formula, space group, system, functional, "distance from the Ni atom to its nearest neighbour, Si (charge +1) [Å]", displacement of the Ni atom from the lattice site (charge +1) [Å]
GeSi3, P-4m2, "Ni on Si's site, an ordered alloy, on the 1c site with 4 Si neighbours at a mean 2.36 Å", HSE06 hybrid DFT, 2.25, 0.01